First-principles data

formula; symmetry; method; calculated band-gap energy [eV]
Y4O4NI; P-3m1; r²SCAN+rVV10; 1.92
tetragonal CaGaN; #129; DFT-r2SCAN; 0.00
monoclinic TaReO₆; #7; DFT-HSE06; 1.45
orthorhombic Pb₄PtIr₃O₁₄; #53; DFT-r2SCAN; 0.00
monoclinic Cd₅I₈; #10; DFT-HSE06; 2.72
tetragonal Ba₃Sc₂Te₂O₁₂; #132; DFT-HSE06; 4.59
monoclinic K₂LaTh₅O₁₁N; #11; DFT-HSE06; 3.94
monoclinic Nb₂WRe₅N₁₂; #8; DFT-r2SCAN; 0.00